Q: What does MACE-MPA-0 (machine-learned potential) give for tellurium on the selenium site in Ni3InSnSe2 (space group R-3m) (site fraction 1/8)?
A: The substitutional energy is 0.65 eV.

Task: estimate the WC result for neutral germanium on the tellurium site (next to 1 Ag, 2 Ge and 3 La) in LaAgGeTe3 (space group P2_1/m) (24-atom host supercell).
Answer: calculated max. energy gap near EF 0.508 eV and calculated energy of the lowest unoccupied state relative to the highest occupied state 0.000 eV